Computed values

crystal, system, method, remark, thermochemical threshold energy at 0 K [eV]
dissociative electron capture by gaseous PH3 to give PH2⁻ and atomic hydrogen, -, r²SCAN-D4//ωB97X-D3(BJ), not checked against measurements, 2.23
gas-phase DEA channel Sn(NH2)4 + e⁻ → Sn(NH2)3⁻ + NH2, -, r²SCAN-D4//ωB97X-D3(BJ), not checked against measurements, 0.94
dissociative electron capture by gaseous C2F3Br to give CF2CBr⁻ and atomic fluorine, parent molecule: bromotrifluoroethylene, B2GP-PLYP-D3(BJ)//ωB97X-D3(BJ), not checked against measurements, 2.42
gas-phase dissociative ionization e⁻ + AsMe3 → AsMe2 + CH3⁺ + 2 e⁻, -, B2GP-PLYP-D3(BJ)//ωB97X-D3(BJ), not checked against measurements, 12.45
the gas-phase dissociative electron attachment e⁻ + VOCl → VCl + O⁻, -, ωB97M-V//ωB97X-D3(BJ), "not checked against measurements; unsure, as CCSD(T) disagrees", 4.84
dissociative electron capture by gaseous AlBr3 to give AlBr2⁻ and atomic bromine, -, r²SCAN-D4//ωB97X-D3(BJ), not checked against measurements, 1.89
gas-phase ion-pair formation e⁻ + Zr(OMe)2 → Zr(OMe)⁺ + OCH3⁻ + e⁻, -, ωB97M-V//ωB97X-D3(BJ), not checked against measurements; a ground state's spin is unsure; spin-contaminated, 9.40
"gas-phase dissociative electron attachment e⁻ + Mo(C4H6) → Mo⁻ + 1,3-C4H6", ligand: butadiene, CCSD(T)//ωB97X-D3(BJ), not checked against measurements; some of this molecule's thresholds have a large triples correction; a ground state's spin is unsure, 0.46
gas-phase dissociative ionization e⁻ + PhPO3H2 → Ph⁺ + PO(OH)2 + 2 e⁻, parent molecule: phenylphosphonic acid, PBE0-D3(BJ)//ωB97X-D3(BJ), not checked against measurements, 12.47
the gas-phase ion-pair formation e⁻ + ScOCl → ScCl⁺ + O⁻ + e⁻, -, r²SCAN-D4//ωB97X-D3(BJ), not checked against measurements, 12.25
dissociative electron capture by gaseous GeHF2 to give GeF2⁻ and atomic hydrogen, -, CCSD(T)//ωB97X-D3(BJ), not checked against measurements, 0.29
the gas-phase dissociative ionization e⁻ + CuCl(NMe3) → Cu(NMe3)⁺ + Cl + 2 e⁻, -, B2GP-PLYP-D3(BJ)//ωB97X-D3(BJ), not checked against measurements, 10.54
gas-phase dissociative electron attachment e⁻ + Mg(NHMe)2 → Mg(NHMe) + NHMe⁻, -, ωB97M-V//ωB97X-D3(BJ), not checked against measurements, 2.84
gas-phase dissociative electron attachment e⁻ + GaMe2(SH) → GaMe2 + SH⁻, -, CCSD(T)//ωB97X-D3(BJ), not checked against measurements, 1.60
gas-phase dissociative electron attachment e⁻ + HfCl(OMe)3 → HfCl(OMe)2 + OCH3⁻, -, PBE0-D3(BJ)//ωB97X-D3(BJ), not checked against measurements, 3.58
gas-phase dissociative electron attachment e⁻ + TeHPh → TeH⁻ + Ph, -, B2GP-PLYP-D3(BJ)//ωB97X-D3(BJ), not checked against measurements, 0.79
the gas-phase ion-pair formation e⁻ + PO2Br → PO2⁺ + Br⁻ + e⁻, -, CCSD(T)//ωB97X-D3(BJ), not checked against measurements, 10.21
the gas-phase dissociative ionization e⁻ + TaMeCl3 → TaMeCl2⁺ + Cl + 2 e⁻, -, CCSD(T)//ωB97X-D3(BJ), not checked against measurements, 11.75
gas-phase dissociative ionization e⁻ + TiF4(SMe2) → TiF3(SMe2) + F⁺ + 2 e⁻, -, PBE0-D3(BJ)//ωB97X-D3(BJ), not checked against measurements, 22.73
gas-phase DEA channel Nb(SiH3)F4 + e⁻ → NbF4⁻ + SiH3, -, B2GP-PLYP-D3(BJ)//ωB97X-D3(BJ), not checked against measurements, 0.25
gas-phase ion-pair formation e⁻ + InMe(NH3) → InMe⁻ + NH3⁺ + e⁻, -, CCSD(T)//ωB97X-D3(BJ), not checked against measurements, 10.29
gas-phase dissociative electron attachment e⁻ + InMeI2 → InI2⁻ + CH3, -, B2GP-PLYP-D3(BJ)//ωB97X-D3(BJ), not checked against measurements, -0.85
gas-phase dissociative ionization e⁻ + PH2(NHtBu) → PH(NHtBu) + H⁺ + 2 e⁻, -, B2GP-PLYP-D3(BJ)//ωB97X-D3(BJ), not checked against measurements, 16.66
the gas-phase dissociative ionization e⁻ + AlOI → AlI + O⁺ + 2 e⁻, -, CCSD(T)//ωB97X-D3(BJ), not checked against measurements, 17.96
the gas-phase dissociative electron attachment e⁻ + IrF3(OH) → IrF2(OH) + F⁻, -, CCSD(T)//ωB97X-D3(BJ), not checked against measurements, 0.34
"gas-phase ion-pair formation e⁻ + 1,3-C4F6 → C2F3⁺ + C2F3⁻ + e⁻", "parent molecule: hexafluoro-1,3-butadiene", CCSD(T)//ωB97X-D3(BJ), not checked against measurements; a ground state's spin is unsure, 13.16
the gas-phase ion-pair formation e⁻ + Se(iPr) → Se⁻ + iPr⁺ + e⁻, -, ωB97M-V//ωB97X-D3(BJ), not checked against measurements, 7.79
the gas-phase dissociative electron attachment e⁻ + YCl2(NCO) → YCl2⁻ + NCO, -, B2GP-PLYP-D3(BJ)//ωB97X-D3(BJ), not checked against measurements, 3.86
gas-phase ion-pair formation e⁻ + GaH2(NMe3) → GaH2⁻ + NMe3⁺ + e⁻, -, PBE0-D3(BJ)//ωB97X-D3(BJ), not checked against measurements, 7.35
CH2⁺ formation from gas-phase CH2I (e⁻ + CH2I → CH2⁺ + I + 2e⁻), -, B2GP-PLYP-D3(BJ)//ωB97X-D3(BJ), not checked against measurements, 12.99
gas-phase negative ion formation via e⁻ + (CF3)2CHOH → CF3CH(CF2)OH + F⁻, parent molecule: hexafluoroisopropanol, r²SCAN-D4//ωB97X-D3(BJ), not checked against measurements, 1.89
gas-phase ion-pair formation e⁻ + BH(OtBu) → B(OtBu)⁺ (as loosely held pieces) + H⁻ + e⁻, -, CCSD(T)//ωB97X-D3(BJ), not checked against measurements, 9.82